Computed values

| Formula | Space group | System | Theory | Remark | Result |
|---|---|---|---|---|---|
| zinc blende ZnTe | - | H interstitial defect adjacent to Al at the Zn position (H_{i}–Al_{Zn}), charge 0, C3v symmetry, atom: the defect's H, with 1 Al as neighbours | r2SCAN | - | Einstein wavenumber ν̃_E in the stiffest direction with the remaining atoms held fixed 1764 cm-1; Einstein wavenumber along the intermediate principal axis (all other atoms fixed) 715 cm-1; single-atom vibrational frequency in the softest direction with all other atoms frozen 714 cm-1 |
| zinc-blende SiGe | F-43m | Hg on Si's site, an ordered alloy, charge -1, spin 1/2, about Cs symmetry, nucleus: Ge with 3 Si at 2.36 to 2.39 Å and 1 Hg at 2.51 Å, 4.1 Å from the atom with the most spin, mean of 2 alike | r2SCAN on HSE06 geometries | sensitive to the k-mesh; the isotropic part lacks core polarization | ⁷³Ge isotropic HF parameter a -3.71 MHz; anisotropic ⁷³Ge hyperfine coupling constant b (A∥ = a + 2b) -2.09 MHz |
| orthorhombic Hf0.5Zr0.5O2(100) on amorphous SiO2 | - | Si atom (bonded to 3 O at 1.62 to 1.63 Å and 1 Si at 2.40 Å; 1.2 Å from the defect's centre; 2.9 Å into the amorphous SiO2 from the interface) at an O vacancy (charge 0; 1.9 Å into the amorphous SiO2 from the interface) in a stack | HSE06 ΔSCF | atoms' shifts narrowly missed their lab check; one small model of the interface; the alloy is an ordered stand-in; the frozen core made Si's shifts 12% too large in test molecules | Si 2p core-level shift (CLS) referenced to the same atom in the defect-free cell -0.48 eV |
| amorphous Si40O40N18C10H14 cell representing SiOCN with 11 at.% H | - | reaction Si-C + CH3OH → Si-OCH3 + H-C of one molecule with one Si-C bond, minimum over the sampled bonds of this type | PBE0-D3(BJ) on r2SCAN+rVV10 geometries | barely checked against measurements; the glass is a bond-switching model; probably about 0.2 eV too low, to judge by coupled cluster on molecules | TS energy (relative to the isolated molecule and bare glass) 0.40 eV |
| 1L-WSe2 | - | one impact of a neutral 25 eV Xe atom, perpendicular impact, aimed 0.51 Å laterally from a surface Se at the very top and 1.48 Å from a W atom 1.7 Å beneath the top, 0 K slab | r2SCAN | not checked against measurements; one trajectory, not a mean | post-impact energy of the relaxed slab and all species leaving it, kinetic energy excluded, with respect to the original slab and the isolated projectile 6.63 eV |
| the reaction H2* + I* → HI* + H* on Al-terminated Al3Ta(110) precovered with 6.5 I per nm² | - | 1.4 nm² cell | r2SCAN+rVV10//rev-vdW-DF2 | not checked against measurements; the layer rearranges into a higher form than its reference, and a lower one may exist; an adsorbed state may be short-lived; the surface itself rearranges; the layer rearranges into a lower form than its reference; the layer has a lower arrangement that the search missed | reaction energy at infinite separation of the adsorbed species -0.04 eV |
| one-layer MoS2 with 8.6 S atoms per nm² replaced by O | - | recoil ejection of MoO from the surface, outward-normal kick to the whole MoO group incl. shared ligands, 3 Mo-S, 2 Mo-O and 2 O-Mo bonds to the surface, Mo 1.63 Å below the highest atom, 1.40 nm² cell, 0 K, one trajectory, 18.8 eV recoil | r2SCAN molecular dynamics | - | force pulling the MoO fragment back toward the surface at 86.98 fs 3.33 eV/Å; force pulling the MoO fragment back toward the surface at 107.1 fs 1.14 eV/Å; force pulling the MoO fragment back toward the surface at 129.14 fs 0.47 eV/Å; force pulling the MoO fragment back toward the surface at 153.56 fs 0.57 eV/Å; force pulling the MoO fragment back toward the surface at 179.08 fs 0.26 eV/Å; force pulling the MoO fragment back toward the surface at 206.17 fs 0.29 eV/Å |
| beta-Si3N4 | P63/m | C on N's site next to a vacancy of N, on the N site with 3 Si neighbours at a mean 1.73 Å and the N site with 3 Si neighbours at a mean 1.74 Å, net spin 1 μB at charge +1 and 0 μB at charge 0, in a metastable form at charge +1 | HSE06 | one charge is never the lowest (negative U) | generalised configuration coordinate offset ΔQ between the +1 and 0 charge states 3.85 amu^½ Å; ΔR_max between charge states +1 and 0 0.61 Å |
| rock salt titanium monocarbide | - | Nb at the Ti position (NbTi) | PBEsol | not checked against measurements | elastic dipole P, with Pij = P δij (positive for expansion of the host) 4.1 eV |
| hydroxylated monoclinic HfO2(-111) with 2.3 terminal and 2.3 bridging OH/nm² | - | reaction O-H* + Sb(OEt)3 → O-Sb(OEt)2* + EtOH (first ligand exchange), periodic surface cell, 1.31 nm² | HSE06-D3(BJ)//r2SCAN+rVV10 | r2SCAN+rVV10 missed its lab check on barriers; other bonds change too; the path ends above the lowest product, and the step's own rise may be far lower; the saddle may be that of another motion | overall barrier height, largest energy difference between any state and a later, higher one, counting desorption 1.27 eV |
| alpha-aluminium oxide | R-3c, #167 | Hf at the Al position adjacent to F at the O position (HfAl–FO), ground-state structure at each charge state q | HSE06 | its two charges lie on unlike sites or axes; not checked against measurements | (+/0) level relative to the valence band maximum 6.36 eV; linear pressure coefficient of ε(+1/0) − E_VBM 28 meV/GPa; pressure coefficient of the energy separation from the (+1/0) level up to the CBM 24 meV/GPa |
| gas-phase abstraction from RuH2(PF3)4 by CH3 to form RuH(PF3)4 and CH4 | - | - | r2SCAN-D4//ωB97X-D3(BJ) | the same calculation in ωB97M-V missed its lab check on transition metals' reaction enthalpies | ΔHr(T = 298 K) -106.9 kJ mol⁻¹ |
| zinc-blende GaSb | F-43m | Br on Sb's site, in the growth that favours it most, with chemical potentials relative to the elements of -1.26 eV for Br and -0.42 eV for Sb | r2SCAN+rVV10 with HSE06 band edges | an unsure finite-size correction; not checked against measurements | charge-state +2 formation energy (EF at the VB maximum) 1.10 eV; charge-state +1 formation energy (EF at the VB maximum) 1.57 eV; defect formation energy at mid-gap 1.98 eV |
| reaction Ti(C6H6)2* → Ti(cyclo[CCHCHCHCHCH])(C6H6)* + H* on Si-terminated TiSi(210) (axes b < c < a) | - | - | harmonic transition-state theory on rev-vdW-DF2 | this method missed its lab check on barriers; an adsorbate's ring lies on the surface, and has nearly left its metal | log10 of the reverse rate coefficient in s⁻¹ per surface site at 300 °C, for unit coverages of the reacting species 5.4 |
| amorphous SiO2 with one OH group to six Si (modelled as Si36O75H6) | - | reaction Si-O + CH3OH → Si-OCH3 + H-O of one molecule with one Si-O bond, at one 1.61 Å bond picked for a low product, with the attacked Si bonded to 4 O, and the leaving O to 2 Si at an angle of 141° to the bond, at the transition state | r2SCAN+rVV10 | the glass is a bond-switching model | imaginary normal-mode frequency with the remainder of the glass matrix immobilized 836 cm-1; Si–O distance (attacked atom to leaving atom) 2.02 Å; distance between the attacked Si and the O of the molecule 1.74 Å; separation of the migrating hydrogen from the molecule-derived oxygen 1.17 Å; d(O_leaving–H_transferred) 1.26 Å |
| a-GeSe | - | reaction Ge-Ge + HF → Ge-F + H-Ge of one molecule with one Ge-Ge bond, reactant complex, at a typical 2.5 Å Ge–Ge bond, attacked Ge bonded to 2 Se and 2 Ge, leaving Ge to 2 Se and 2 Ge at 92°, 99° and 144° to the bond | r2SCAN+rVV10 | a learned potential made the glass | distance of the leaving Ge from the Ge under attack 2.50 Å; distance between the attacked Ge and the F of the molecule 4.49 Å; separation of the migrating hydrogen from the molecule-derived fluorine 0.97 Å; d(Ge_leaving–H_transferred) 4.19 Å |
| H at a subsurface interstitial site of Pt(111) | - | 5 H adatoms per cell (10.6 nm⁻²), the most weakly bound one moved to its preferred subsurface site no deeper than 2.15 Å while the rest remain adsorbed | rev-vdW-DF2 | this method missed its lab check on pure metals | energy relative to the H adatom 0.75 eV |
| CaF2(111) | - | ligand transfer F* + SiHCl(CH3)2 → Cl* + SiHF(CH3)2, which hands Cl to a top Ca atom (originally bonded to 7 F), 1.52 nm² cell | rev-vdW-DF2//r2SCAN+rVV10 | not checked against measurements | E_ads before reaction (negative = bound) -0.33 eV; reaction energy from the separated reactants to the separated products -0.47 eV; energy of the adsorbed products relative to the separated reactants, before desorption -0.82 eV; energy change on desorption of the gaseous product 0.35 eV |
| Ni-for-Al substitution at the Al3Sc(111)‖bilayer-graphene coincidence interface | - | 1 solute per 0.87 nm², 3:16 surface-cell coincidence, twist 30°, graphene strain 1.8% and 1.8% | RPBE+D4 | not checked against measurements; an idealized interface, with no sites tried inside the graphene | min E_seg vs. substitutional solute in bulk Al3Sc (E_seg < 0: segregation favored) 0.54 eV |
| amorphous Ga-Zn oxide (Ga:Zn = 1:2) | - | O atom (bonded to 4 Zn; 2.53 Å from the defect) at interstitial H (charge +1; as a hydroxyl; nearest metals Zn at 2.4 Å, Zn at 2.4 Å, Zn at 2.4 Å, Ga at 2.6 Å and Zn at 2.8 Å) | r2SCAN | such values missed their lab check; a learned potential made the glass; includes a lasting rearrangement of the glass | oxygen-17 quadrupolar coupling C_Q -1.33 MHz; asymmetry parameter of the nuclear quadrupole interaction 0.56 |
| IrO2 (iridium dioxide) | P4_2/mnm, #136 | Ar interstitial defect (Ar_{i}), energetically preferred site, Ar with 6 O and 6 Ir neighbors | r2SCAN | - | closest Ar-O contact 2.26 Å; closest Ar-Ir contact 2.36 Å; distance from Ar to the nearest ideal O lattice site 1.64 Å |
| HfSi(210) surface reaction SiBr2I* → SiBr2* + I* (Si-terminated slab, cell edges b < c < a) | - | - | harmonic transition-state theory on rev-vdW-DF2 | this method missed its lab check on barriers | log10 kf(200 °C) in s⁻¹ 12.0; log10 kf(300 °C) in s⁻¹ 12.1; log10 kf(400 °C) in s⁻¹ 12.2; log10 of the reverse rate coefficient in s⁻¹ per surface site at 300 °C, for unit coverages of the reacting species 8.9 |
| gas-phase abstraction reaction of Br atoms with Ga(C2H5)3 to give Ga(CH3CH)(C2H5)2 and HBr | - | - | ωB97X-D3(BJ) | - | activation entropy at 298 K and 1 bar relative to the separated reactants on the doublet surface -93.4 J/(mol K); ΔZPVE from the separated reactants to the doublet TS -15.7 kJ mol⁻¹ |
| Pmc21 MgZnO2 doped with 1.3×10^21 cm^-3 Ce on Zn sites (6.25% substitution) | - | ordered-alloy model without spin-orbit coupling, periodic arrangement of neutral dopant atoms, undoped bulk r2SCAN cell dimensions | r2SCAN | the same calculation in HSE06 missed its lab check; dopant states pin the Fermi level, so the carrier count is an estimate | absorption-edge blueshift of the pristine host in the rigid-band approximation (RBA) at equivalent electron doping 1.018 eV; optical effective mass of the undoped host in the rigid-band approximation at the same electron concentration 0.488 m_0; rigid-band unscreened plasma energy of the pristine host at equal electron density 1.78 eV |